gas-phase ligand exchange Al(CH3CH(CH3)O)(CH3)2 + SiCl(CH3)3 → Al(CH3)2Cl + Si(CH3)3(OCH(CH3)2)
functional: ωB97X-D3(BJ)
Al–Cl internuclear separation for the new bond in the first-listed product: 2.11 Å
Mayer bond order of the first product's new aluminum–chlorine bond: 1.14
q_Al (Hirshfeld, product 1): 0.58 e
length of the newly formed Si–O bond in the second product: 1.66 Å
Mayer's bond order for the new silicon-oxygen bond in the second-listed product: 1.13
Hirshfeld charge at the Si center of the second product: 0.43 e

exit-channel complex of the gas-phase MoO2(CH3)Cl + Al(CH3)3 → MoO2(CH3)2 + Al(CH3)2Cl ligand exchange, singlet
functional: ωB97X-D3(BJ)
r(Al–Cl) for the bond made in the reaction: 2.29 Å
aluminum-chlorine bond order from Mayer analysis for the bond that the reaction forms: 0.59

the gas-phase ligand exchange Al(CH3)2Cl + SiCl(CH3)3 → Al(CH3)Cl2 + Si(CH3)4
functional: ωB97X-D3(BJ)
Al–Cl internuclear separation for the new bond in the first-listed product: 2.09 Å
Mayer bond order of the first product's new aluminum–chlorine bond: 1.21
q_Al (Hirshfeld, product 1): 0.56 e
length of the newly formed Si–C bond in the second product: 1.88 Å
Mayer's bond order for the new silicon-carbon bond in the second-listed product: 1.12
Hirshfeld charge at the Si center of the second product: 0.39 e

reactant complex (RC) for the ligand-exchange reaction MoCl5 + Al(C2H5)3 → Mo(C2H5)Cl4 + Al(C2H5)2Cl in the gas phase, doublet
functional: ωB97X-D3(BJ)
r(Al–Cl) for the bond made in the reaction: 2.57 Å
aluminum-chlorine bond order from Mayer analysis for the bond that the reaction forms: 0.28